Q: What does PBE0-D3(BJ)//ωB97X-D3(BJ) give for gaseous B(NH2)3 (name: triaminoborane) (remark: not checked against measurements)?
A: The AIE is 8.73 eV.

Q: What does RPBE//rev-vdW-DF2 give for CHCCHCHCC adsorbed on Si-terminated IrSi(011) (axes b < a < c) (remark: the same calculation in rev-vdW-DF2 missed its lab check)?
A: The formation energy ΔEf with respect to gaseous CH4 and H2 is 10.31 eV.

Q: What does r2SCAN+rVV10 give for the reaction O-H* + SiMe2(NMe2)2 → O-SiMe(NMe2)2* + CH4 (first ligand exchange) on α-cristobalite SiO2(101) with 4.9 single silanols per nm² (1.63 nm² cell)?
A: The Bader charge of the reacting O atom at the transition state is -1.58 e, the Bader charge of the reacting H atom at the transition state is 0.19 e, the Bader charge of the reacting Si atom at the transition state is 3.00 e and the Bader charge of the reacting C atom at the transition state is -0.35 e.

Q: What does r2SCAN+rVV10 on rev-vdW-DF2 geometries give for an ordered monolayer of the alcohol C12H26O (R-OH → RO* + ½ H2, R = dodecyl) on bare Mo(110) (remark: not checked against measurements; a small difference, which magnifies errors)?
A: The reaction energy per additional molecule as coverage goes from 3.58 to 4.09 nm⁻² (negative if favourable) is -2.6 eV and the reaction energy per additional molecule as coverage goes from 4.09 to 4.77 nm⁻² (negative if favourable) is -2.2 eV.

Q: What does r2SCAN + spin-orbit coupling give for CaPdCd (space group Pnma, orthorhombic) (r2SCAN-optimized geometry with lattice parameters b < a < c)?
A: The product of bulk resistivity and electron mean free path for current along a, with constant mean free path is 17.3 ×10⁻¹⁶ Ω m², the resistivity–mean free path product for transport along b, constant-λ approximation is 14.5 ×10⁻¹⁶ Ω m², the ρ₀λ product along c (constant mean free path approximation) is 15.6 ×10⁻¹⁶ Ω m² and the ρ×λ figure of merit (constant mean free path, from the isotropic average of the conductivity tensor) is 15.7 ×10⁻¹⁶ Ω m².

Q: What does detailed balance with unit sticking on rev-vdW-DF2 give for Hacac adsorbed on Sc/Si-terminated ScSi(010) (axes c < a < b) (Hacac: acetylacetone (enol)) (remark: this method missed its lab check on binding energies; the program warned about an electronic state)?
A: The log10 of the desorption rate constant in s⁻¹ at 200 °C is -10.2, the log10 of the desorption rate constant in s⁻¹ at 300 °C is -5.1 and the log10 of the desorption rate constant in s⁻¹ at 400 °C is -1.6.

Task: estimate the r2SCAN+rVV10 result for antipolar orthorhombic (Pbca) Hf0.5Zr0.5O2 with Al on 6.25% of the cation sites and compensating vacancies on 1.56% of the O sites (stress-free, one quasi-random Hf15Zr15Al2O63 cell) (remark: not checked against measurements).
Answer: ΔE vs. Pca2_1 -0.3 meV per formula unit

Q: What does RPBE + transition-state theory with r2SCAN vibrations give for interstitial Si in NbSi2 (space group P6222) (remark: the same calculation in r2SCAN missed its lab check on diffusion in compounds)?
A: The lg D of the migrating defect in the [001] direction (c axis), D in cm² s⁻¹, 300 °C is -5.8.